Computed values

crystal  symmetry  case  functional  result
Li5SbO5  #12  conduction electrons  r2SCAN + spin-orbit coupling  maximum S²σ/τ at room temperature 3.1 ×10¹⁰ W/(m K² s); maximum S²σ/τ at 600 K 8.6 ×10¹⁰ W/(m K² s); maximum S²σ/τ at 900 K 15 ×10¹⁰ W/(m K² s)
ordered BaZr0.5Ti0.5N2  #99  hole transport  HSE06 + spin-orbit coupling  absolute Seebeck coefficient S(T = 300 K) at doping level N = 1e+18 cm⁻³ 536 μV/K; absolute Seebeck coefficient S(T = 300 K) at doping level N = 1e+19 cm⁻³ 340 μV/K; absolute Seebeck coefficient S(T = 300 K) at doping level N = 1e+20 cm⁻³ 165 μV/K; absolute Seebeck coefficient S(T = 300 K) at doping level N = 1e+21 cm⁻³ 94 μV/K
spinel Y2MgS4  Fd-3m  at 600 K  r²SCAN  phononic part of the thermal conductivity 4.0 W/m-K; isotopically pure lattice thermal conductivity 4.0 W/m-K; lattice thermal conductivity at a crystallite size of 100 nm 2.6 W/m-K; lattice heat diffusivity 2.4 mm²/s; constant-volume volumetric heat capacity ρc_v 1.64 MJ/(m³ K); heat-capacity-weighted relative anharmonic linewidth (% of phonon frequency) 2.5
ZnInON  Pca21  -  r²SCAN  % change in a per 1% change in cell volume 0.35; percent change in lattice parameter b per 1% change in volume 0.26; percent change in lattice parameter c per 1% change in volume 0.39